{"compound": "tetragonal (P42/nmc) HfO2 with Sn on 6.25% of the cation sites", "system": "clamped to the polar phase's (111) plane at 0% biaxial strain, in its own lowest orientation, one quasi-random Hf30Sn2O64 cell", "method": "r2SCAN+rVV10", "remark": "the tetragonal cell is distorted, and is tetragonal only on average", "V per cation [Å3]": 33.37, "σ∥ (mean in-plane stress, tensile positive) [GPa]": 0.7}
{"compound": "layered hexagonal (held flat) AlN with Ca on 8.33% of the cation sites and Si on 8.33% of the cation sites", "system": "clamped to the wurtzite phase's (0001) plane at +1% biaxial strain, one quasi-random Al40Ca4Si4N48 cell", "method": "r2SCAN+rVV10", "V per cation [Å3]": 19.23, "unit-cell c/a ratio": 1.391, "σ∥ (mean in-plane stress, tensile positive) [GPa]": -26.3}